Computed values

Q: What does r²SCAN+U give for LiMoO2 (R-3m)?
A: The formation energy per atom is -2.06 eV atom⁻¹.

Q: What does Boltzmann equation in r²SCAN give for Cs4CdGa12Sb6P4 (I-43m) (temperature: 300)?
A: The mean relative spectral width of the phonon modes at room temperature from Boltzmann transport theory at the r²SCAN level is 0.89 %.

Task: estimate the r²SCAN with the gap of HSE06, with independent particles result for double perovskite Sr2AlTaO6 (Fm-3m).
Answer: largest principal refractive index in the long-wavelength limit 1.98 and Wemple–DiDomenico oscillator energy 9.9 eV

Task: estimate the DFT (r2SCAN) result for the (103) surface of Mg2CuGa4 (P4/mmm).
Answer: specific surface energy 0.64 J/m2